Computed values

1. WGe2, (101) film, about 12 Å thick, with As for the outermost Ge: MVS DOS within ~0.2 eV of E_F 0.244 states/eV per atom
2. Sc3RuAg2(110) surface (space group P4/mmm), 4.6 Å film: PBEsol (remark: doubtful) DOS within ~0.2 eV of E_F 0.815 states/eV per atom
3. Ti4Al (space group Imma): HSE06 DOS within ~0.2 eV of E_F 0.627 states/eV per atom
4. PuRu(110) surface (space group Pm-3m), 7.0 Å film: PBEsol (remark: doubtful) DOS within ~0.2 eV of E_F 2.918 states/eV per atom, DOS spin polarization near E_F 74.41 %, maximum site-projected spin moment 5.118 Bohr magnetons
5. ZrNiSi (space group P63mc): HSE12s DOS within ~0.2 eV of E_F 0.211 states/eV per atom
6. YCu2Zn(100) surface (space group Pnma), 10.2 Å film: HSE12+SOC DOS within ~0.2 eV of E_F 0.285 states/eV per atom
7. MnP-type IrSi(010) surface, 8.1 Å film: vdW-DF3-opt1 DOS within ~0.2 eV of E_F 0.470 states/eV per atom
8. TiV5(100) surface (space group Cmmm), 6.5 Å film: PBEsol DOS within ~0.2 eV of E_F 1.675 states/eV per atom